Relaxed structures from a DFT study of the reaction O-Ta(NtBu)(NEt2)2* + H2O → O-Ta(NtBu)(NEt2)(OH)* + HNEt2 (co-reactant's ligand exchange; following O-H* + Ta(NtBu)(NEt2)3 → O-Ta(NtBu)(NEt2)2* + HNEt2; the grafted Ta is bonded to two O of the surface) on hydroxylated monoclinic HfO2(-111), with 2.3 terminal OH and 2.3 bridging OH per nm²

They can include metastable forms and reference structures, such as a clean host or a free molecule. Learned potentials proposed many of the starting structures, and made any amorphous part.

A slab (C12H42Hf36N3O79Ta), relaxed in r2SCAN+rVV10 with the first 45 atoms held:
173
Lattice="11.8704 0 0 -4.9449 11.0328 0 0 0 30" pbc="T T F"
H 5.751 0.775 6.004
H 0.148 4.439 6
H 6.411 8.122 6.001
O 6.536 0.742 6.556
O 0.933 4.409 6.553
O 7.196 8.091 6.554
H 7.313 2.317 6.789
H 1.708 5.995 6.787
H -3.897 9.674 6.787
O 7.827 3.063 7.194
O 2.221 6.74 7.193
O -3.384 10.418 7.194
O 10.59 0.437 7.717
O 4.985 4.115 7.717
O -0.62 7.793 7.717
O 4.18 0.523 7.891
O -1.425 4.201 7.891
O 4.84 7.878 7.891
O 1.743 1.992 8.309
Hf 9.5 2.307 8.263
O 8.008 5.67 8.308
Hf 3.895 5.984 8.263
O 2.403 9.348 8.307
Hf -1.71 9.662 8.263
Hf 6.26 0.164 8.485
O 8.253 0.694 8.528
Hf 3.756 2.563 8.468
Hf 0.655 3.841 8.484
O 2.648 4.372 8.528
Hf -1.849 6.241 8.467
Hf 6.92 7.519 8.484
O -2.957 8.05 8.527
Hf 4.416 9.918 8.467
Hf 0.508 0.409 8.787
Hf 6.774 4.087 8.787
Hf 1.168 7.764 8.787
O 5.817 2.116 9.188
O 0.213 5.793 9.187
O 6.478 9.47 9.187
O -0.556 2.245 9.378
O 5.71 5.923 9.378
O 0.104 9.6 9.378
O 8.502 3.201 9.728
O 2.897 6.879 9.728
O -2.708 10.556 9.728
O 3.705 2.76 10.43
O -1.901 6.464 10.442
O 4.358 10.125 10.433
O 6.615 0.146 10.802
O 1.008 3.836 10.781
O 7.284 7.505 10.805
O 0.204 0.294 10.942
O 6.477 3.979 10.939
O 0.862 7.662 10.952
Hf 5.503 1.972 11.291
Hf -0.125 5.668 11.316
Hf 6.139 9.338 11.303
Hf -0.269 2.283 11.525
Hf 6 5.965 11.533
O 4.228 0.414 11.616
O -1.394 4.091 11.57
O 4.877 7.766 11.598
Hf 0.387 9.642 11.613
O 9.632 1.678 11.691
Hf 8.514 3.488 11.745
O 4.018 5.367 11.664
Hf 2.896 7.18 11.745
O -1.584 9.027 11.697
Hf -2.679 10.848 11.743
Hf 8.376 0.107 11.999
Hf 2.761 3.81 11.955
Hf -2.818 7.447 12.015
O 1.779 1.794 12.317
O 8.043 5.471 12.358
O 2.42 9.16 12.362
O 7.233 1.944 12.52
O 1.62 5.634 12.509
O -3.966 9.302 12.51
O 4.57 3.014 12.835
O -1.067 6.629 12.913
O 5.186 10.309 12.861
O -0.25 2.643 13.538
O 5.996 6.235 13.563
O 0.334 9.872 13.656
O 8.807 3.514 13.895
O 3.196 7.183 13.892
O -2.353 10.877 13.934
O 2.435 3.695 14.031
O -3.17 7.354 14.145
O 3.099 11.025 14.106
Hf 1.478 1.697 14.427
Hf 7.734 5.352 14.477
Hf 2.093 9.034 14.495
Hf -3.654 9.344 14.668
O 0.221 0.131 14.755
O 5.607 1.426 14.835
Hf 7.602 1.935 14.796
Hf 4.504 3.25 14.786
Hf 1.997 5.594 14.786
O 6.261 8.755 14.786
O 0.009 5.067 14.88
Hf 5.112 10.562 14.882
Hf -1.268 3.456 15.027
O 6.526 3.788 15.008
Hf -1.104 6.845 14.967
Hf 4.979 7.16 15.009
O 0.915 7.429 15.027
Hf -0.615 10.927 15.253
O 9.683 1.603 15.395
O 4.085 5.271 15.401
O 3.236 1.747 15.455
O 9.487 5.281 15.545
O -1.598 8.929 15.503
O 3.9 8.964 15.558
O 0.416 2.605 16.088
O 6.676 6.389 16.114
O 1.205 10.077 16.081
H 0.972 3.327 16.484
H 7.185 7.14 16.456
H 1.727 10.794 16.517
O 1.847 4.831 16.699
O -3.833 9.144 16.74
O 7.428 1.333 16.751
H 11.168 0.551 17.072
H 2.702 4.788 17.136
H 6.642 10.091 17.115
O 5.849 10.687 17.075
H 8.272 1.267 17.206
H 5.389 2.02 17.275
H -0.561 4.638 17.258
H 3.724 2.719 17.426
N -1.059 7.221 17.501
H 0.73 8.313 17.472
Ta -2.124 9.079 17.549
N -1.234 10.768 17.464
H 0.954 6.579 17.62
H 9.126 6.029 17.826
C 4.518 2.157 17.918
C 0.345 7.418 17.966
C -1.035 4.799 18.224
C -1.746 6.146 18.255
H -1.742 3.992 18.437
H 7.333 7.759 18.439
C 3.982 0.815 18.463
H 1.967 1.566 18.463
H 4.858 2.746 18.774
H 6.031 0.264 18.857
H -0.222 4.736 18.95
C 2.676 1.161 19.19
H -1.886 6.448 19.298
C 5.088 0.315 19.405
C 7.628 8.053 19.444
N -2.965 8.781 19.364
C 0.529 7.552 19.473
H 6.372 9.816 19.559
H 2.218 0.292 19.655
H 1.562 7.841 19.679
H -0.062 10.353 19.792
H -0.116 8.315 19.91
H 2.851 1.92 19.956
H 0.336 6.617 20.002
H 7.767 7.118 19.999
H 5.557 8.305 19.971
C 6.493 8.858 20.068
H 5.217 0.996 20.25
H -1.537 9.664 20.607
C -2.492 9.152 20.702
H 6.655 9.049 21.13
H -3.174 9.898 21.132
H -1.701 7.216 21.315
C -2.345 8.007 21.7
H -3.307 7.566 21.965
H -1.896 8.391 22.618

A slab (C12H42Hf36N3O79Ta), relaxed in r2SCAN+rVV10 with the first 45 atoms held:
173
Lattice="11.8704 0 0 -4.9449 11.0328 0 0 0 30" pbc="T T F"
H 5.751 0.775 6.004
H 0.148 4.439 6
H 6.411 8.122 6.001
O 6.536 0.742 6.556
O 0.933 4.409 6.553
O 7.196 8.091 6.554
H 7.313 2.317 6.789
H 1.708 5.995 6.787
H -3.897 9.674 6.787
O 7.827 3.063 7.194
O 2.221 6.74 7.193
O -3.384 10.418 7.194
O 10.59 0.437 7.717
O 4.985 4.115 7.717
O -0.62 7.793 7.717
O 4.18 0.523 7.891
O -1.425 4.201 7.891
O 4.84 7.878 7.891
O 1.743 1.992 8.309
Hf 9.5 2.307 8.263
O 8.008 5.67 8.308
Hf 3.895 5.984 8.263
O 2.403 9.348 8.307
Hf -1.71 9.662 8.263
Hf 6.26 0.164 8.485
O 8.253 0.694 8.528
Hf 3.756 2.563 8.468
Hf 0.655 3.841 8.484
O 2.648 4.372 8.528
Hf -1.849 6.241 8.467
Hf 6.92 7.519 8.484
O -2.957 8.05 8.527
Hf 4.416 9.918 8.467
Hf 0.508 0.409 8.787
Hf 6.774 4.087 8.787
Hf 1.168 7.764 8.787
O 5.817 2.116 9.188
O 0.213 5.793 9.187
O 6.478 9.47 9.187
O -0.556 2.245 9.378
O 5.71 5.923 9.378
O 0.104 9.6 9.378
O 8.502 3.201 9.728
O 2.897 6.879 9.728
O -2.708 10.556 9.728
O 3.704 2.756 10.431
O -1.901 6.463 10.441
O 4.357 10.122 10.434
O 6.614 0.146 10.802
O 1.009 3.834 10.782
O 7.283 7.506 10.804
O 0.204 0.295 10.941
O 6.477 3.977 10.939
O 0.862 7.662 10.95
Hf 5.503 1.971 11.291
Hf -0.125 5.668 11.316
Hf 6.138 9.338 11.305
Hf -0.268 2.281 11.528
Hf 6 5.962 11.53
O 4.228 0.414 11.621
O -1.391 4.091 11.574
O 4.878 7.766 11.605
Hf 0.386 9.641 11.614
O 9.629 1.677 11.684
Hf 8.516 3.487 11.746
O 4.017 5.365 11.661
Hf 2.895 7.18 11.743
O -1.586 9.028 11.696
Hf -2.68 10.85 11.745
Hf 8.376 0.106 12.001
Hf 2.761 3.807 11.957
Hf -2.82 7.448 12.014
O 1.775 1.792 12.325
O 8.046 5.471 12.354
O 2.418 9.16 12.362
O 7.234 1.941 12.521
O 1.621 5.635 12.506
O -3.967 9.306 12.51
O 4.572 3.013 12.834
O -1.066 6.634 12.909
O 5.192 10.322 12.862
O -0.261 2.621 13.542
O 5.995 6.211 13.558
O 0.33 9.868 13.659
O 8.805 3.515 13.895
O 3.194 7.187 13.888
O -2.369 10.873 13.94
O 2.433 3.694 14.031
O -3.171 7.349 14.142
O 3.097 11.016 14.107
Hf 1.468 1.696 14.445
Hf 7.738 5.344 14.474
Hf 2.091 9.036 14.496
O 6.254 8.74 14.742
Hf -3.662 9.339 14.67
O 0.214 0.123 14.834
O 5.606 1.42 14.837
Hf 7.603 1.934 14.793
Hf 4.504 3.247 14.784
Hf 1.995 5.597 14.778
O 0.007 5.071 14.862
Hf 5.122 10.576 14.884
Hf -1.261 3.45 15.04
O 6.526 3.784 15.012
Hf -1.105 6.842 14.96
Hf 4.98 7.152 14.99
O 0.914 7.431 15.028
Hf -0.621 10.925 15.254
O 9.678 1.598 15.378
O 4.084 5.268 15.394
O 3.238 1.745 15.452
O 9.49 5.279 15.546
O -1.605 8.926 15.505
O 3.894 8.954 15.58
O 0.441 2.651 16.067
O 6.672 6.393 16.111
O 1.203 10.077 16.085
H 7.191 7.141 16.445
H 0.995 3.376 16.463
H 1.725 10.797 16.515
O 1.849 4.858 16.698
O -3.844 9.105 16.74
O 7.442 1.334 16.752
H 2.708 4.804 17.128
H 6.604 9.956 17.117
O 5.692 10.359 17.109
H 8.298 1.299 17.189
H 5.378 2.016 17.273
H -0.535 4.658 17.262
H 3.713 2.712 17.431
H 5.098 9.671 17.433
N -1.059 7.224 17.512
H 0.734 8.306 17.489
Ta -2.131 9.07 17.547
N -1.241 10.761 17.463
H 0.949 6.57 17.622
H 9.119 6.037 17.819
C 4.509 2.15 17.919
C 0.346 7.408 17.977
C -1.048 4.794 18.213
C -1.754 6.144 18.253
H -1.763 3.983 18.374
C 3.976 0.806 18.463
H 1.952 1.54 18.47
H 7.275 7.808 18.457
H 4.852 2.736 18.775
H 6.03 0.269 18.852
H -0.266 4.706 18.969
C 2.672 1.149 19.194
H -1.899 6.438 19.298
C 5.086 0.306 19.401
N -2.981 8.775 19.363
C 0.533 7.526 19.484
C 7.598 8.079 19.46
H 2.225 0.281 19.67
H 1.573 7.79 19.692
H 6.425 9.893 19.66
H -0.056 10.339 19.779
H -0.094 8.299 19.929
H 2.848 1.916 19.953
H 0.322 6.591 20.005
H 7.722 7.132 19.999
H 5.54 8.398 20.017
C 6.5 8.907 20.124
H 5.21 0.981 20.252
H -1.518 9.625 20.588
C -2.481 9.132 20.695
H -3.141 9.89 21.137
H 6.674 9.048 21.192
H -1.717 7.18 21.295
C -2.343 7.981 21.688
H -3.309 7.556 21.963
H -1.878 8.355 22.602

A slab (C12H42Hf36N3O79Ta), relaxed in r2SCAN+rVV10 with the first 45 atoms held:
173
Lattice="11.8704 0 0 -4.9449 11.0328 0 0 0 30" pbc="T T F"
H 5.751 0.775 6.004
H 0.148 4.439 6
H 6.411 8.122 6.001
O 6.536 0.742 6.556
O 0.933 4.409 6.553
O 7.196 8.091 6.554
H 7.313 2.317 6.789
H 1.708 5.995 6.787
H -3.897 9.674 6.787
O 7.827 3.063 7.194
O 2.221 6.74 7.193
O -3.384 10.418 7.194
O 10.59 0.437 7.717
O 4.985 4.115 7.717
O -0.62 7.793 7.717
O 4.18 0.523 7.891
O -1.425 4.201 7.891
O 4.84 7.878 7.891
O 1.743 1.992 8.309
Hf 9.5 2.307 8.263
O 8.008 5.67 8.308
Hf 3.895 5.984 8.263
O 2.403 9.348 8.307
Hf -1.71 9.662 8.263
Hf 6.26 0.164 8.485
O 8.253 0.694 8.528
Hf 3.756 2.563 8.468
Hf 0.655 3.841 8.484
O 2.648 4.372 8.528
Hf -1.849 6.241 8.467
Hf 6.92 7.519 8.484
O -2.957 8.05 8.527
Hf 4.416 9.918 8.467
Hf 0.508 0.409 8.787
Hf 6.774 4.087 8.787
Hf 1.168 7.764 8.787
O 5.817 2.116 9.188
O 0.213 5.793 9.187
O 6.478 9.47 9.187
O -0.556 2.245 9.378
O 5.71 5.923 9.378
O 0.104 9.6 9.378
O 8.502 3.201 9.728
O 2.897 6.879 9.728
O -2.708 10.556 9.728
O 3.709 2.759 10.434
O -1.892 6.478 10.436
O 4.357 10.131 10.431
O 6.623 0.16 10.821
O 1.012 3.829 10.79
O 7.284 7.519 10.791
O 0.202 0.302 10.949
O 6.471 3.973 10.944
O 0.86 7.661 10.951
Hf 5.505 1.975 11.291
Hf -0.117 5.665 11.31
Hf 6.144 9.337 11.29
O -1.393 4.095 11.53
Hf 5.996 5.972 11.522
O 4.229 0.414 11.597
Hf -0.282 2.292 11.581
O 4.869 7.76 11.562
Hf 0.39 9.649 11.618
O 9.621 1.676 11.701
Hf 8.524 3.508 11.726
O 4.023 5.346 11.686
Hf 2.896 7.165 11.745
O -1.572 9.041 11.718
Hf -2.683 10.864 11.751
Hf 8.382 0.097 12.014
Hf 2.752 3.794 11.964
Hf -2.819 7.468 11.993
O 1.763 1.797 12.342
O 8.041 5.5 12.311
O 2.413 9.14 12.355
O 1.615 5.624 12.518
O -3.963 9.315 12.501
O 7.243 1.963 12.563
O 4.548 2.938 12.853
O -1.061 6.626 12.901
O 5.17 10.261 12.85
O 6.009 6.29 13.541
O -0.273 2.672 13.594
O 0.373 9.943 13.68
O 8.864 3.585 13.825
O 3.201 7.167 13.89
O -2.328 10.893 13.947
O 2.438 3.69 14.042
O -3.155 7.383 14.107
O 3.057 10.992 14.113
Hf 7.755 5.392 14.42
Hf 1.438 1.714 14.453
Hf 2.127 9.014 14.481
O 0.231 0.11 14.729
Hf 7.685 2.017 14.712
Hf -3.63 9.353 14.671
Hf 4.513 3.261 14.789
O 6.505 3.839 14.806
Hf 1.968 5.568 14.801
O 6.294 8.718 14.822
O -0.023 5.044 14.934
Hf -1.091 6.852 14.93
Hf 5.121 10.509 14.86
Hf 4.986 7.14 15.017
O 0.924 7.413 15.019
O 5.715 1.48 15.08
O 9.714 1.462 15.137
Hf -1.387 3.449 15.177
Hf -0.585 10.956 15.27
O 4.087 5.255 15.413
O 3.25 1.747 15.478
O -2.397 5.372 15.532
O -1.577 8.939 15.516
O 3.897 8.917 15.576
O 0.36 2.564 16.146
O 6.681 6.332 16.116
O 1.225 10.042 16.073
O 8.529 2.997 16.45
H 0.917 3.278 16.548
H 7.193 7.065 16.487
O 1.855 4.795 16.714
O -3.784 9.214 16.747
H 8.051 3.748 16.821
H 1.379 9.983 17.016
H 11.095 0.575 17.081
H 2.721 4.748 17.128
H 6.661 10.142 17.098
O 5.835 10.69 17.057
H -0.553 4.68 17.297
H 5.668 1.866 17.392
H 4.045 2.622 17.412
H 0.812 8.144 17.515
N -1.086 10.726 17.52
N -1.058 7.227 17.574
Ta -2.081 9.084 17.555
H 0.888 6.412 17.679
H 9.09 6.066 17.802
C 4.778 2.056 17.99
C 0.353 7.298 18.028
C -1.104 4.793 18.232
H 10.044 3.983 18.342
C -1.798 6.15 18.273
H 7.145 8.091 18.424
C 4.154 0.754 18.528
H 2.178 1.601 18.478
H 5.072 2.669 18.844
H 6.17 0.115 19.004
H -0.351 4.684 19.015
C 2.851 1.168 19.223
H -1.978 6.429 19.317
N -3.006 8.828 19.343
C 7.507 8.27 19.435
C 5.206 0.215 19.511
C 0.563 7.423 19.532
H 2.344 0.32 19.677
H 1.624 7.591 19.736
H 6.51 10.172 19.717
H 7.54 7.289 19.927
H 0 10.271 19.907
H 3.043 1.92 19.993
H 0.007 8.253 19.967
H 5.502 8.762 20.042
H 0.268 6.517 20.064
C 6.508 9.171 20.153
H 5.345 0.901 20.35
H -1.462 9.512 20.57
C -2.467 9.109 20.676
H -3.049 9.917 21.139
H 6.714 9.258 21.221
H -1.841 7.102 21.258
C -2.424 7.935 21.651
H 8.449 7.569 21.895
H -1.957 8.263 22.582

A slab (C12H42Hf36N3O79Ta), relaxed in r2SCAN+rVV10 with the first 45 atoms held:
173
Lattice="11.8704 0 0 -4.9449 11.0328 0 0 0 30" pbc="T T F"
H 5.751 0.775 6.004
H 0.148 4.439 6
H 6.411 8.122 6.001
O 6.536 0.742 6.556
O 0.933 4.409 6.553
O 7.196 8.091 6.554
H 7.313 2.317 6.789
H 1.708 5.995 6.787
H -3.897 9.674 6.787
O 7.827 3.063 7.194
O 2.221 6.74 7.193
O -3.384 10.418 7.194
O 10.59 0.437 7.717
O 4.985 4.115 7.717
O -0.62 7.793 7.717
O 4.18 0.523 7.891
O -1.425 4.201 7.891
O 4.84 7.878 7.891
O 1.743 1.992 8.309
Hf 9.5 2.307 8.263
O 8.008 5.67 8.308
Hf 3.895 5.984 8.263
O 2.403 9.348 8.307
Hf -1.71 9.662 8.263
Hf 6.26 0.164 8.485
O 8.253 0.694 8.528
Hf 3.756 2.563 8.468
Hf 0.655 3.841 8.484
O 2.648 4.372 8.528
Hf -1.849 6.241 8.467
Hf 6.92 7.519 8.484
O -2.957 8.05 8.527
Hf 4.416 9.918 8.467
Hf 0.508 0.409 8.787
Hf 6.774 4.087 8.787
Hf 1.168 7.764 8.787
O 5.817 2.116 9.188
O 0.213 5.793 9.187
O 6.478 9.47 9.187
O -0.556 2.245 9.378
O 5.71 5.923 9.378
O 0.104 9.6 9.378
O 8.502 3.201 9.728
O 2.897 6.879 9.728
O -2.708 10.556 9.728
O 3.705 2.759 10.43
O -1.901 6.464 10.441
O 4.358 10.126 10.433
O 6.615 0.146 10.802
O 1.008 3.836 10.781
O 7.283 7.505 10.804
O 0.204 0.294 10.942
O 6.477 3.979 10.939
O 0.862 7.662 10.952
Hf 5.503 1.972 11.291
Hf -0.125 5.668 11.316
Hf 6.139 9.338 11.303
Hf -0.269 2.282 11.526
Hf 6 5.965 11.533
O 4.228 0.414 11.615
O -1.394 4.091 11.569
O 4.877 7.766 11.597
Hf 0.387 9.642 11.613
O 9.632 1.677 11.69
Hf 8.514 3.488 11.745
O 4.018 5.366 11.664
Hf 2.895 7.18 11.745
O -1.585 9.027 11.697
Hf -2.679 10.848 11.743
Hf 8.376 0.106 12
Hf 2.761 3.81 11.954
Hf -2.819 7.447 12.014
O 1.778 1.794 12.317
O 8.043 5.471 12.357
O 2.42 9.16 12.362
O 7.233 1.943 12.52
O 1.62 5.634 12.509
O -3.966 9.302 12.51
O 4.57 3.013 12.835
O -1.067 6.629 12.912
O 5.186 10.309 12.861
O -0.251 2.643 13.539
O 5.996 6.235 13.562
O 0.334 9.872 13.657
O 8.807 3.513 13.895
O 3.196 7.183 13.892
O -2.352 10.878 13.934
O 2.435 3.694 14.03
O -3.17 7.354 14.144
O 3.099 11.025 14.106
Hf 1.477 1.697 14.427
Hf 7.734 5.351 14.475
Hf 2.092 9.034 14.495
Hf -3.654 9.344 14.666
O 0.221 0.131 14.755
O 5.607 1.425 14.836
Hf 7.603 1.935 14.797
Hf 4.504 3.249 14.786
Hf 1.998 5.593 14.784
O 6.261 8.754 14.785
O 0.009 5.067 14.88
Hf 5.112 10.562 14.882
Hf -1.267 3.456 15.03
O 6.525 3.788 15.007
Hf -1.104 6.845 14.964
Hf 4.979 7.16 15.008
O 0.915 7.428 15.027
Hf -0.615 10.927 15.254
O 9.683 1.603 15.396
O 4.085 5.271 15.4
O 3.236 1.747 15.455
O 9.487 5.281 15.541
O -1.599 8.929 15.503
O 3.9 8.963 15.558
O 0.416 2.603 16.089
O 6.676 6.389 16.114
O 1.204 10.075 16.082
H 0.974 3.324 16.485
H 7.185 7.139 16.457
H 1.727 10.791 16.518
O 1.848 4.826 16.696
O -3.834 9.142 16.739
O 7.429 1.335 16.751
H 11.167 0.55 17.073
H 2.703 4.784 17.135
H 6.641 10.091 17.116
O 5.848 10.687 17.076
H 8.273 1.269 17.206
H 5.387 2.017 17.275
H -0.507 4.678 17.267
H 3.722 2.711 17.435
N -1.067 7.216 17.499
H 0.732 8.292 17.484
Ta -2.127 9.077 17.547
N -1.234 10.765 17.465
H 0.939 6.554 17.614
H 9.102 6.045 17.809
C 4.519 2.151 17.923
C 0.338 7.395 17.968
C -1.074 4.783 18.19
C -1.769 6.141 18.24
H 10.064 3.976 18.28
H 7.288 7.811 18.442
C 3.989 0.807 18.467
H 1.973 1.558 18.486
H 6.041 0.254 18.846
H 4.863 2.738 18.778
H -0.342 4.657 18.99
C 2.689 1.15 19.205
H -1.908 6.433 19.285
C 5.101 0.301 19.399
C 7.604 8.082 19.448
N -2.974 8.78 19.361
C 0.523 7.507 19.477
H 6.393 9.873 19.604
H 2.235 0.28 19.671
H 1.564 7.764 19.685
H -0.047 10.337 19.782
H -0.1 8.283 19.922
H 2.871 1.907 19.973
H 0.305 6.571 19.994
H 7.728 7.136 19.988
H 5.546 8.377 20.004
C 6.497 8.905 20.098
H 5.235 0.978 20.247
H -1.514 9.621 20.595
C -2.48 9.131 20.696
H -3.14 9.889 21.138
H 6.676 9.076 21.161
H -1.728 7.172 21.29
C -2.351 7.976 21.685
H -3.32 7.556 21.956
H -1.885 8.343 22.602

A slab (C8H31Hf36N2O79Ta), relaxed in r2SCAN+rVV10 with the first 45 atoms held:
157
Lattice="11.8704 0 0 -4.9449 11.0328 0 0 0 30" pbc="T T F"
H 5.751 0.775 6.004
H 0.148 4.439 6
H 6.411 8.122 6.001
O 6.536 0.742 6.556
O 0.933 4.409 6.553
O 7.196 8.091 6.554
H 7.313 2.317 6.789
H 1.708 5.995 6.787
H -3.897 9.674 6.787
O 7.827 3.063 7.194
O 2.221 6.74 7.193
O -3.384 10.418 7.194
O 10.59 0.437 7.717
O 4.985 4.115 7.717
O -0.62 7.793 7.717
O 4.18 0.523 7.891
O -1.425 4.201 7.891
O 4.84 7.878 7.891
O 1.743 1.992 8.309
Hf 9.5 2.307 8.263
O 8.008 5.67 8.308
Hf 3.895 5.984 8.263
O 2.403 9.348 8.307
Hf -1.71 9.662 8.263
Hf 6.26 0.164 8.485
O 8.253 0.694 8.528
Hf 3.756 2.563 8.468
Hf 0.655 3.841 8.484
O 2.648 4.372 8.528
Hf -1.849 6.241 8.467
Hf 6.92 7.519 8.484
O -2.957 8.05 8.527
Hf 4.416 9.918 8.467
Hf 0.508 0.409 8.787
Hf 6.774 4.087 8.787
Hf 1.168 7.764 8.787
O 5.817 2.116 9.188
O 0.213 5.793 9.187
O 6.478 9.47 9.187
O -0.556 2.245 9.378
O 5.71 5.923 9.378
O 0.104 9.6 9.378
O 8.502 3.201 9.728
O 2.897 6.879 9.728
O -2.708 10.556 9.728
O 3.7 2.762 10.432
O -1.911 6.449 10.435
O 4.363 10.119 10.433
O 6.606 0.147 10.793
O 1.009 3.823 10.783
O 7.286 7.507 10.803
O 0.209 0.292 10.943
O 6.475 3.981 10.937
O 0.862 7.663 10.948
Hf 5.494 1.976 11.291
Hf -0.118 5.66 11.301
Hf 6.152 9.33 11.29
Hf -0.268 2.275 11.533
Hf 5.999 5.959 11.544
O 4.221 0.415 11.617
O -1.384 4.082 11.599
O 4.887 7.769 11.606
Hf 0.384 9.64 11.614
O 9.624 1.674 11.67
Hf 8.513 3.486 11.747
O 4.024 5.365 11.669
Hf 2.9 7.181 11.746
O -1.591 9.031 11.704
Hf -2.682 10.851 11.754
Hf 8.355 0.119 11.977
Hf 2.759 3.808 11.967
Hf -2.824 7.446 12.012
O 1.778 1.791 12.347
O 8.039 5.464 12.366
O 2.431 9.161 12.35
O 7.225 1.947 12.505
O 1.633 5.636 12.489
O -3.973 9.305 12.535
O 4.565 3.015 12.839
O 5.207 10.344 12.843
O -1.071 6.632 12.856
O -0.28 2.539 13.558
O 5.992 6.218 13.58
O 0.358 9.906 13.641
O 8.802 3.489 13.901
O 3.227 7.193 13.898
O 2.425 3.697 14.046
O -2.39 10.884 13.965
O 8.045 0.002 14.075
O -3.165 7.324 14.141
Hf 1.47 1.692 14.479
Hf 7.746 5.34 14.498
Hf 2.098 9.046 14.487
Hf -3.659 9.325 14.714
O 5.602 1.434 14.845
Hf 7.594 1.925 14.813
Hf 4.502 3.26 14.791
O 0.004 5.032 14.767
Hf 1.995 5.61 14.786
O 6.264 8.751 14.767
Hf 5.132 10.565 14.8
Hf -1.083 6.793 14.887
O 0.918 7.427 14.907
O 0.222 0.105 14.959
Hf -1.267 3.426 15.035
O 6.521 3.788 15.011
Hf 4.99 7.152 15.025
Hf -0.617 10.937 15.258
O 9.681 1.557 15.42
O 4.059 5.269 15.428
O -1.544 8.895 15.398
O 3.243 1.771 15.48
O 9.509 5.233 15.575
O 3.93 9.011 15.558
O 0.427 2.695 16.1
O 6.685 6.384 16.119
O 1.209 10.063 16.075
H 0.942 3.454 16.48
H 7.198 7.105 16.522
H 1.72 10.764 16.54
O 1.706 5.028 16.733
O 7.404 1.369 16.769
O -3.744 8.926 16.779
O -0.899 7.192 17.066
H 8.242 1.34 17.236
H 2.518 4.98 17.245
Ta -2.001 8.891 17.406
N -1.273 10.672 17.377
H 5.269 1.925 17.493
H 3.578 2.523 17.634
H -0.789 6.486 17.708
C 4.378 1.969 18.125
C 3.9 0.563 18.523
H 1.81 1.107 18.642
H 7.703 6.271 18.838
H 0.982 10.908 18.862
H 4.659 2.508 19.033
H 7.567 8.757 19.21
C 2.592 0.726 19.305
N -2.289 8.24 19.273
C 0.045 10.987 19.416
H -0.295 7.747 19.598
H -2.679 10.804 19.723
C 7.684 6.706 19.84
C 8.223 8.132 19.82
H -0.248 9.992 19.753
H -1.414 6.444 19.971
C -1.27 7.533 20.048
H 2.721 1.432 20.13
H 6.651 6.699 20.191
H 5.16 0.576 20.299
H 8.262 6.06 20.504
H -3.671 8.559 20.83
C -1.222 7.919 21.522
H -1.155 9.002 21.638
H -0.347 7.468 21.992
H -2.104 7.572 22.062
